{"compound": "H-covered Ru(0001) (θ = 1 ML, fcc sites)", "system": "Mo atom (in C12H31MoN4, which has no bond to the surface; bonded to 4 N) of reacted Mo(NtBu)2(NMe2)2 (turned into C12H31MoN4 (with H from the slab, with no bond to the surface)), areal coverage of 0.63 per square nanometer", "method": "r2SCAN+rVV10", "remark": "other products may be lower", "Mo-N bond length (min) [angstrom]": 1.74, "maximum Mo–N bond length [angstrom]": 2.18, "height above the topmost non-hydrogen atom of the adsorbate-free surface [angstrom]": 4.4}